DFT results

With PBEsol, we obtain for ordered In₀.₅Ga₀.₅P₀.₅Sb₀.₂₅As₀.₂₅ (space group P3m1) (superlattice with 1/1 periodicity) an energy of formation of -0.15 eV/atom.